At the DFT-PBE level, HfNbCN (P3m1, trigonal) shows a density of states N(E) averaged over approximately E$_{F}$ ± 0.2 eV of 0.670 states/eV per atom and an avg. Fermi velocity v$_{F}$ of 2.930 10⁵ m/s.